Compound & Space group & System & Functional & Remark & Work function Φ [eV] & observed \\
\hline
Sc$_4$Pd$_2$CuIn(10$\bar{1}$0) surface & R$\bar{3}$m & 5.4 Å thin film & HSE12 & - & 3.41 & - \\
MgIr$_4$ & - & slab model of the (110) surface, around 13 Å thick, {210} surface in the parent cubic setting & optB88-vdW & - & 4.75 & - \\
Pt & P63/mmc & (0001) surface, 11.5 Å film & hybrid DFT (HSE06) & - & 5.88 & Pt (Fm-3m): work function = 5.36 eV (average value) \\
YScCu & I4mm & (110) surface, 9.4 Å film & DFT (PBEsol) & - & 3.11 & - \\
UCuGa(11$\bar{2}$0) surface & P6$_3$/mmc & 9.1 Å thin film & DFT (LDA) & - & 4.14 & - \\
CoNi$_2$ & - & slab model of the (001) surface, around 12 Å thick, {111} surface in the parent cubic setting & TASK & - & 4.73 & - \\
CrPd$_4$ & - & slab model of the (001) surface, t ≈ 8 Å, outermost Cr atoms replaced with Mo & DFT (r2SCAN) & doubtful & 4.88 & - \\
FeCo$_4$Ni$_8$(0 0 1) surface & C2/m & 10.1 Å thin film & DFT (LDA) & - & 4.20 & - \\
SrHfSb$_2$(11$\bar{2}$0) surface & R$\bar{3}$m & 6.3 Å thin film & DFT (r2SCAN) & - & 3.67 & - \\
Zr2MoCu & P4/mmm & (110) surface, 4.7 Å film & DFT (PBEsol) & - & 3.97 & - \\
Nb$_4$AuAlC$_2$(11$\bar{2}$0) surface & P$\bar{6}$m2 & 4.7 Å thin film & DFT (r2SCAN) & - & 3.78 & - \\
HfV$_2$P(1 0 0) surface & Cmcm & 5.0 Å thin film & hybrid DFT (HSE06) & - & 3.48 & - \\
Mg3Au2Ag2 & R-3m & (10-11) surface, 11.7 Å film & DFT (r2SCAN) & - & 3.69 & - \\
Ti3TaW4 & Cmm2 & (010) surface, 9.0 Å film & hybrid DFT (HSE06) & - & 4.84 & - \\
LaCo$_2$(11$\bar{2}$0) surface & P6/mmm & 7.8 Å thin film & DFT (PBEsol) & - & 3.36 & - \\
Ta3Ga2N & P4132 & (001) surface, 7.0 Å film & r2SCAN+rVV10 & - & 4.04 & - \\
IrZnGa & P-62m & (10-10) surface, 20.5 Å film & r2SCAN+SOC & - & 4.65 & - \\
In5Se & Cm & (010) surface, 3.8 Å film & DFT (LDA) & doubtful: the cells may differ in a second way, such as a distortion that only some of them made, so their differences needn't come from the stated change & 4.29 & - \\
ScAgZn2 & F-43m & (110) surface, 6.8 Å film & hybrid DFT (HSE06) & - & 3.99 & - \\
NbRh & P21/m & (001) surface, 9.7 Å film & DFT (PBEsol) & - & 4.10 & - \\
CaSn$_2$Bi$_2$(10$\bar{1}$1) surface & R$\bar{3}$m & 11.6 Å thin film & DFT (PBEsol) & - & 4.25 & - \\
Pb4SnTe5 & I4/mmm & (100) surface, 6.8 Å film & DFT (PBEsol) & doubtful & 4.21 & - \\
Sc3In2Se6 & - & (010) film, about 12 Å thick (on the ordered crystal's own axes), with Ga for the outermost In & DFT (r2SCAN) & - & 5.13 & - \\
Ti$_6$CoCu$_5$(0 1 0) surface & Cmm2 & 6.5 Å thin film & DFT (r2SCAN) & - & 4.25 & - \\